DFT results

r2SCAN+rVV10 predicts that B1 Cs1 K2 P2 (space group I4/mmm, #139) has a formation energy per atom of -0.5 eV per atom.